DFT results

Compound & Space group & Method & Result \\
\hline
Pb$_2$YSbO$_6$ & C2/c & DFT-r2SCAN & density 8.28 g/cm³; energy above competing phases 12 meV/atom; cohesive energy 5.00 eV/atom \\
Ta$_2$VO$_6$ & P4$_2$/mnm & r2SCAN+U & density 8.09 g/cm³; energy above competing phases -60 meV/atom \\
La3Ga3Al2SnO14 & P321 & DFT-r2SCAN & density 5.61 g/cm³; energy above competing phases 18 meV/atom; cohesive energy 5.95 eV/atom \\
Sc$_2$ReSi$_2$ & P4/mbm & DFT-r2SCAN & density 6.68 g/cm³; energy above competing phases 6 meV/atom; cohesive energy 5.75 eV/atom; states at Fermi level 0.39 per eV per atom \\